Compound; Symmetry; System; Method; Remark; Result
AlB2-type zirconium diboride; P6/mmm; -; RPBE//rev-vdW-DF2; not checked against measurements; enthalpy of formation at 298 K (harmonic approximation) -1.007 eV atom⁻¹
LaPdPb; P-62m; r2SCAN structure; r2SCAN; -; average carrier speed at the Fermi level 3.96 ×10⁵ m/s
the reaction 2 Ni(CH2CHCH2)Cp(g) + 1/2 Si2Cl6(g) + 7/2 H2(g) → Ni2Si(s) + 2 CpH(g) + 2 CH3CHCH2(g) + 3 HCl(g); -; -; optB88-vdW//rev-vdW-DF2; this method missed its lab check, putting depositions too far uphill; "reaction energy (electronic) -1.18 eV; ΔG_rxn (200 °C, each gas at 1 bar) -2.00 eV; ΔG_rxn (300 °C, each gas at 1 bar) -2.24 eV; ΔG_rxn (400 °C, each gas at 1 bar) -2.46 eV"
RhH(PF3)4* → RhH(PF3)3* + PF3* on Rh(111) precovered with 5.1 P atoms/nm²; -; slab area 1.57 × 10⁻¹⁴ cm² per cell; harmonic transition-state theory on optB88-vdW//rev-vdW-DF2; "the same calculation in rev-vdW-DF2 missed its lab check on clean surfaces' barriers; the surface itself rearranges"; log₁₀(k_−1/s⁻¹), reverse step, per site with θ = 1 for each reacting adsorbate, T = 300 °C -7.3